DFT results

I4/mmm Pt2Si(100) on Fm-3m TaN(100) by r2SCAN+rVV10 => ideal work of separation 2.59 J/m², shortest film–substrate distance 2.56 Å, V_CPD 2.25 eV
V3S(100) on a LaSb(100) substrate by r2SCAN+rVV10 => ideal work of separation 2.15 J/m², shortest film–substrate distance 2.71 Å, V_CPD -0.301 eV
Ru2Si(010) on a tetragonal HfO2(100) substrate by r2SCAN+rVV10 (remark: this method failed a lab check: work of separation) => ideal work of separation 1.63 J/m²
Bi2MoO6(100) on a Si(100) substrate by r2SCAN+rVV10 => ideal work of separation 2.23 J/m², shortest film–substrate distance 1.63 Å, potential step due to the interface dipole 0.758 eV